Compound	Symmetry	Case	Method	Remark	Result
Ca$_3$AlO$_4$F	I4/mcm	-	DFT (r2SCAN)	-	formation energy -3.4 eV per atom
BeSiP2	I-42d	-	hybrid DFT (HSE06)	-	theoretical band gap 1.9 eV
LaPdGa	P-6m2	-	DFT (r2SCAN)	-	theoretical band gap 0.0 eV
Ti$_2$MoAu	P4/mmm	-	TPSS	-	formation energy -0.3 eV per atom
Cs$_2$KCuF$_6$ double perovskite	-	(111) in-plane biaxial strain of -0.8%	hybrid DFT (HSE06)	-	theoretical band gap 4.2 eV
CaBi$_2$HfO$_6$	R3	(0001) in-plane biaxial strain of -2.4%	DFT (PBEsol)	-	energy relative to the unstrained cell 12.53 meV/atom; mean in-plane stress, positive in tension -5.749 GPa
MgAgZn	I4mm	on the lattice of MgRhZn	DFT (r2SCAN)	-	resistivity at 300 K 4 μΩ cm
NbV2In3	C2/m	-	rev-vdW-DF2	-	density of states within about 0.2 eV of the Fermi level 0.869 states/eV per atom
InGeScTe$_3$	C2	-	DFT (PBEsol)	-	volume 28 Å³ per atom
Hf2VIrO8	Cmm2	-	DFT (PBEsol)	without LO-TO splitting	highest zone-center phonon frequency 788 cm⁻¹
K$_2$SrZn$_2$S$_4$	C2/m	-	SCAN0	-	theoretical smallest direct gap 4.194 eV
BaSrMg2SeS3	Pmm2	-	DSH	-	theoretical band gap 3.7 eV
Al4SiO8	C2/m	-	DFT (PBEsol)	-	hole mass (harmonic mean over directions) 5.436 m_e; shear modulus (Hill average) 109.2 GPa; Young's modulus (Hill average) 275.1 GPa; Poisson's ratio (Hill average) 0.260; longitudinal speed of sound in a polycrystal 9.777 km/s; transverse speed of sound in a polycrystal 5.567 km/s
ScAlSi	Cmcm	-	DFT (r2SCAN)	-	formation energy -0.6 eV per atom
TiCoAgCu	P4mm	at 8 gigapascals	HSEsol	-	theoretical band gap 0.0 eV
SnSi$_3$	P-4m2	uniaxially strained by -3% along [100]	GFN1-xTB (tight binding)	-	energy relative to the unstrained cell 6.196 meV/atom; uniaxial stress, positive in tension -2.799 GPa
TaCr$_2$N	Cmmm	-	DFT (r2SCAN)	-	density 10.73 g/cm³; mean distance to the nearest neighbour 1.985 Å; lattice constant a 4.290 Å; lattice constant b 7.532 Å; lattice constant c 2.865 Å; mean distance from the Cr site to its 2 nearest neighbours 1.932 Å
rhombohedral Cd5SSeTe3	R3m	uniaxial strain ∥ [0001]: +1.6%	PET-OMAD-S (machine-learned potential)	-	lowest optical phonon at the zone centre (negative if imaginary) 20.20 cm⁻¹
Rb$_2$CaCl$_2$I$_2$	I4/mmm	-	LMBJ	-	theoretical smallest direct gap 5.447 eV
BaTaO3	Pm-3m	-	GAM	-	formation energy -2.4 eV per atom
BiSI	P2$_1$/m	-	vdW-DF-C09	-	lowest optical phonon at the zone centre (negative if imaginary) 41.22 cm⁻¹
K2CdSnBi2	P3m1	on the lattice of K2PbSnBi2	DFT (PBEsol)	-	mean distance to the nearest neighbour 3.125 Å; mean distance from the Cd site to its 3 nearest neighbours 2.730 Å
ZrGeO$_4$	Cmmm	(001) in-plane biaxial strain of +3%, no out-of-plane cell relaxation	DFT (r2SCAN)	-	energy relative to the unstrained cell 27.73 meV/atom; mean in-plane stress, positive in tension 12.21 GPa
Li$_2$SrPbBi$_2$	P-3m1	-	hybrid DFT (HSE06)	-	density 7.190 g/cm³; mean distance to the nearest neighbour 3.064 Å; lattice constant a 4.945 Å; lattice constant c 7.924 Å; mean distance from the Bi site to its 10 nearest neighbours 3.287 Å